Computed values

[LAK on r2SCAN geometries] amorphous InGaZnO4 (cooled at 3 K/ps), In atom (bonded to 5 O; 3.30 Å from the defect) at interstitial H (charge +1; as a hydroxyl; nearest metals Ga at 2.5 Å, Zn at 2.7 Å, Zn at 2.7 Å, In at 2.8 Å and Zn at 2.8 Å) (remark: such values missed their lab check, which had only other elements; a learned potential made the glass): indium-115 quadrupolar coupling C_Q = 137 MHz
[harmonic transition-state theory on RPBE//rev-vdW-DF2] the reaction MoNF4* → MoF4* + N* on Mo/N-terminated β-Mo2N(001): decadic logarithm of the forward rate coefficient in s⁻¹ at 200 °C = -5.3, decadic logarithm of the forward rate coefficient in s⁻¹ at 300 °C = -1.9, decadic logarithm of the forward rate coefficient in s⁻¹ at 400 °C = 0.4, log10 of the reverse rate coefficient in s⁻¹ per surface site at 300 °C, for unit coverages of the reacting species = -2.4
[PBEsol ΔSCF on r2SCAN+rVV10 geometries] a-SiO₂ functionalized with OH at 4.1 groups/nm², C atom (in a molecule with no bond to the surface; bonded to 3 H and C; one of 2 alike) of intact adsorbed 3-hexyne, areal coverage of 0.69 per square nanometer (remark: its lab check passed, but had no case like this; one small patch, and a learned potential made the glass; the surface is metastable, as it has a lower form): C 1s XPS binding energy referred to the vacuum level of the surface before adsorption and calibrated to a single measured peak = 290.23 eV
[r2SCAN on r2SCAN+rVV10 geometries] a free-standing (011) film of 8 cation layers cut from polar orthorhombic (Pca21) HfO2, polar axis c, with 1 × (OH⁻ added on the positive face and H⁺ added on the negative face) per 37 Å² cell (remark: not checked against measurements): E_surf (mean of both faces, relative to the crystal and free H2O at 0 K) = 1.24 J/m2, energy with respect to the bulk monoclinic (P21/c) phase and isolated H₂O at 0 K = 421.6 meV per cation, bulk energy of the parent phase with respect to monoclinic P21/c bulk = 61.7 meV per cation
[RPBE//rev-vdW-DF2] surface reaction cyclo[BBB](ads) → BBB(ads) on Ir(211) (remark: no saddle, as the path falls straight to the products; the top lies below the separated reactants or products): ΔE_max of the proposed path vs. adsorbed reactant = -0.01 eV
[optB88-vdW//r2SCAN+rVV10] NH₂/NH-terminated amorphous Si₃N₄ (4.3 NH₂/nm², 4.3 NH/nm²), reaction Ru(PhEt)(Et-chd) → Ru(PhEt)* + Et-chd (Ru(PhEt)(Et-chd) = (1-ethyl-1,4-cyclohexadiene)(ethylbenzene)ruthenium) at a full inhibitor layer of acetylacetone (enol) (bound by Hacac + NH2* → C5H7O2* + NH3; 3.4 per nm²), less one molecule per cell,, in-plane cell area 1.16 nm² (remark: not checked against measurements; from a constrained structure, not a true saddle; its edge-sharing tetrahedra may be unusually reactive; one patch of a glass that a learned potential made; the slab has a lower form): apparent barrier (transition state vs. separated reactants) = -0.15 eV, surface reaction barrier starting from the adsorbed state = 0.97 eV, ΔETS = ETS(with inhibitor) − ETS(without inhibitor), best site on each surface = -1.10 eV
[optB88-vdW//rev-vdW-DF2] cyclo[CCHCH₂CH(O)CHCH]_ad + O_ad → cyclo[CCHCHCH(O)CHCH]_ad + OH_ad on the (101̄5) surface of Ru (remark: not checked against measurements): reaction energy at infinite separation of the adsorbed species = -0.18 eV
[ωB97M-V//ωB97X-D3(BJ)] gaseous ReO3, name: rhenium trioxide: positive-ion energy change on relaxing from the neutral's geometry = -0.56 eV, ΔE_relax (anion, neutral geometry → anion geometry) = -0.27 eV
[optB88-vdW//rev-vdW-DF2] elementary step NH₃(ads) + Br(ads) → NH₂(ads) + HBr(ads) on the Si-terminated (101̄2) surface of NbSi₂ (remark: the same calculation in rev-vdW-DF2 missed its lab check): activation energy relative to the separately adsorbed reactants = 1.36 eV
[B2GP-PLYP-D3(BJ)//ωB97X-D3(BJ)] gas-phase dissociation InMe(dmp) → InMe + dmp, dmp: 3-dimethylaminopropyl (remark: not checked against measurements): dissociation energy at 0 K = 1.52 eV
[RPBE//r2SCAN+rVV10] pristine Cu(111), reaction C5H7O2* + H2 → Hacac + H* at a full inhibitor layer of acetylacetone (enol) (bound by Hacac → C5H7O2* + ½ H2; 2.7 per nm²), in-plane cell area 1.48 nm² (remark: r2SCAN+rVV10 missed its lab check on layers' densities and losses): apparent barrier (transition state vs. separated reactants) = 0.67 eV, maximum barrier from a local minimum on the reaction path = 0.25 eV, reaction energy with the products still adsorbed, referenced to the separated reactants = 0.01 eV, reaction energy to the fully separated products, referenced to the separated reactants = -1.29 eV, product desorption energy = -1.30 eV
[LAK] tetragonal Sc₂RuIn (P4/mmm, tetragonal), relaxed using the r2SCAN functional: vF (Fermi-surface average) = 7.08 ×10⁵ m/s
[ωB97M(2) with measured sublimation enthalpies and rev-vdW-DF2's formation energy of the solid] reaction Co(EtCp)2(g) + AlH3(N(CH3)3)(g) → CoAl(s) + 3/4 CH2CHCCH(g) + 13/2 C2H4(g) + HCN(g) (remark: the same calculation in ωB97M-V missed its lab check): reaction enthalpy at 298 K = 6.13 eV
[LAK on r2SCAN geometries] amorphous In-Zn oxide (In:Zn = 1:2), Zn atom (bonded to 4 O at 1.88 to 2.03 Å), defect-free, quenched sample 2 (remark: such values missed their lab check; a learned potential made the glass; the sign means little, as η is near 1): electric quadrupole interaction constant C_Q(⁶⁷Zn) = -23.4 MHz
[ωB97M-V//ωB97X-D3(BJ)] the gas-phase abstraction RhCl(CO)2 + SiCl3 → Rh(CO)2 + SiCl4: ratio of the Eckart tunneling-corrected to the uncorrected rate constant for the highest TS at 100 °C = 1, ratio of the Eckart tunneling-corrected to the uncorrected rate constant for the highest TS at 200 °C = 1, ratio of the Eckart tunneling-corrected to the uncorrected rate constant for the highest TS at 300 °C = 1, ratio of the Eckart tunneling-corrected to the uncorrected rate constant for the highest TS at 400 °C = 1
[RPBE//rev-vdW-DF2] CH₃C(O)CHCCH₂* dissociation to CH₃CCHCCH₂* + O* on the Al₃Sc(111) surface exposing both Al and Sc: reaction barrier measured from the adsorbed reactant = 0.74 eV, apparent activation energy relative to the gas-phase reactant = -1.03 eV
[DD-r2SCAN] zinc-blende gallium(III) arsenide (F4̄3m, cubic), point defect Niᵢ, spin magnetic moments of 1 and 0 μB in charge states +1 and 0, respectively, metastable in charge state 0 (remark: one vibration describes it poorly; such values missed their lab check): dimensionless Huang–Rhys coupling constant S for the defect relaxing in charge state +1 from its charge 0 geometry = 5.5, effective vibrational energy ħΩ of the charge +1 state along the +1/0 configuration coordinate = 11 meV, dimensionless Huang–Rhys coupling constant S for the defect relaxing in charge state 0 from its charge +1 geometry = 69, effective vibrational energy ħΩ of the charge 0 state along the +1/0 configuration coordinate = 10 meV
[transition-state theory on rev-vdW-DF2//r2SCAN+rVV10] bare GaN(112̄0), reaction NH3(g) → NH2* + H* (dissociative adsorption; NH2 goes to the Ga atom and H to the N atom) at two bonded surface atoms (bare Ga and bare N), in-plane supercell area 1.14 nm² (remark: r2SCAN+rVV10 missed its lab check on barriers): log10 r (r in s⁻¹ per free site), from the gas phase at 1 Torr and 700 °C = 3.7, log10 r (r in s⁻¹ per free site), from the gas phase at 1 Torr and 900 °C = 3.6, log10 r (r in s⁻¹ per free site), from the gas phase at 1 Torr and 1100 °C = 3.5, log10 of the surface reaction rate constant in s⁻¹, starting from the adsorbed state, at 700 °C = 6.9, log10 of the surface reaction rate constant in s⁻¹, starting from the adsorbed state, at 900 °C = 8.0, log10 of the surface reaction rate constant in s⁻¹, starting from the adsorbed state, at 1100 °C = 8.8
[r2SCAN+rVV10 on rescaled rev-vdW-DF2 geometries] substitutional B at the Mo site 2.4 Å below the Si-terminated (101̄1) surface of hexagonal MoSi₂, B displaced from the lattice site after relaxation (remark: the same calculation in rev-vdW-DF2 missed its lab check on pure metals; metastable, as the impurity lies lower away from the site; reference state: metastable, as the impurity lies lower away from the site): energy change on moving the impurity to this site from an equivalent site 4.6 Å below the surface = -0.83 eV
[PBEsol on HSE06 geometries] SiO₂ on polar 4H-SiC surfaces, interstitial C (charge -1; spin moment 1 μB; 2.2 Å into the 4H-SiC from the interface at the C face (000-1) of 4H-SiC; nearest its centre are C at 0.0 Å, C at 1.5 Å and C at 1.5 Å) in a stack (remark: atoms' shifts narrowly missed their lab check; one small model of the interface): defect-induced initial-state C 1s core-level shift for one atom 3.0 Å from the defect center = -0.46 eV, defect-induced initial-state C 1s core-level shift for one atom 3.2 Å from the defect center = -0.55 eV, defect-induced initial-state C 1s core-level shift for one atom 3.3 Å from the defect center = -0.42 eV, defect-induced initial-state Si 2p core-level shift for one atom 3.4 Å from the defect center = -0.39 eV
[transition-state theory on optB88-vdW//r2SCAN+rVV10] bare Mo(110), bis(ethylbenzene)molybdenum adsorbed on a full inhibitor layer of pyridine (bound by pyridine → C5H4N* + ½ H2; 4.6 per nm²), 1.54 nm² cell, gas at 10 Pa (remark: not checked against measurements; a structure isn't fully relaxed; with estimated vibrations): log₁₀ of the equilibrium fractional surface coverage of the undissociated molecule at 250 °C, reactions excluded = -6.0
[r2SCAN meta-GGA] substoichiometric polar Pca2_1 HfO₂ with uncompensated oxygen vacancies occupying 4.69% of the O sublattice, Hf₃₂O₆₁ cell at zero stress, coherent polarization reversal along the Pbcm pathway, O ions moving across the cation planes (remark: not checked against measurements): ferroelectric switching barrier = 149.8 meV per formula unit, end-point energy difference of the switching path (final minus initial) at fixed dopant arrangement = 0.1 meV per formula unit, Ps along c (ΔP/2) = 67.6 μC/cm2
[HSE06 on r2SCAN geometries] amorphous In-Ga-Zn-O (In:Ga:Zn = 2:1:1), O atom (of a hydroxyl; neighbours Ga at 1.87 Å (which has 4 O), In at 2.15 Å (4 O); H at 1.007 Å; 1.01 Å from the defect) at an O vacancy holding two H (charge +2; as one H on metal and a hydroxyl; the missing O was bonded to 1 In, 1 Ga and 2 Zn; nearest metals In at 1.8 Å, Zn at 2.0 Å, Zn at 2.2 Å, Ga at 2.4 Å and Zn at 3.6 Å) (remark: such values missed their lab check; a learned potential made the glass): C_Q(¹⁷O) = 6.32 MHz, EFG asymmetry parameter η = 0.33
[rev-vdW-DF2//r2SCAN+rVV10] TiN(111), with a full layer of NH in the places of the next N, reaction N-H* + MoO2Cl2 → N-MoO2Cl* + HCl (first ligand exchange), 0.93 nm² cell (remark: not checked against measurements): energy change from the separated reactants to the separated products, at the energetically preferred site found = -0.87 eV